Calculated properties

Q: What does DFT (PBEsol) give for Ga4B2P5Sb in P3m1, no. 156?
A: The volume per atom is 18.2 Å3/atom.

Task: estimate the TASK result for HfCrAl6 in P4/mmm, no. 123.
Answer: density of states within about 0.2 eV of the Fermi energy 0.275 states/eV per atom, spin polarization near the Fermi level -30.24 % and maximum local spin moment 3.217 μB